Calculations on InOF (Fddd) with DD-r2SCANH with spin-orbit coupling yield a calculated energy gap of 4.5 eV. Calculations on Al6NiTb2 (I4/mmm) with r²SCAN (remark: 4f moments left out; the magnetic order is undecided) yield a magnetic moment per atom of 0.1 μ_B/atom. With HSE, we obtain for KBaBiCl6 (P31c) a calculated energy gap of 4.1 eV. As measured, NaCoF3 (Pnma) has an ordered moment of 3.4 μB (for Co, 4.2 K). With GGA-PBE, we obtain for NaCoF3 (Pnma) a maximum magnetic moment on an individual atom of 2.50 μB, a magnetization of 0.00 T and an energy change from FM to the most stable non-FM ordering of -80 meV per magnetic atom. Calculations on HfSnN2 (P3m1) with a learned potential, which relaxed it where DFT didn't yield an average atomic volume at the MLIP-relaxed geometry of 16.36 Å³ per atom, a MLIP formation energy of the MLIP-relaxed structure of -0.703 eV/atom and an energy above hull after MLIP-only relaxation of 347 meV atom⁻¹. With r²SCAN, we obtain for ScLiCl2 (P63/mmc) a shear modulus μ of 38.4 GPa and an E-modulus of 92 GPa. With r²SCAN, we obtain for NiBaS2 (Cmcm) a formation enthalpy of -1.4 eV/atom. With r²SCAN, we obtain for Fe5O8 (C2/m) a maximum magnetic moment on an individual atom of 3.72 μB, a magnetization of 0.00 T and an energy change from FM to the most stable non-FM ordering of -314.3 meV per magnetic atom.